Calculated properties

Crystal	Space group	Method	Volume [Å³ per atom]
PtNi₂Co	P4/mmm	r2SCAN meta-GGA	12.0
AlMg₃La₂	R-3m	r2SCAN meta-GGA	26.4
BaIr	Pnma	r2SCAN meta-GGA	30.7
La₂O₂CN₂	P-3m1	r2SCAN meta-GGA	16.6